{"formula": "211 MAX phase AlTa2C(20-21) surface", "xc": "r2SCAN meta-GGA", "surface energy [J m-2]": 2.41}